DFT results

MoW7 [P4/mmm] | BEEF-vdW | volume 16.2 A^3/atom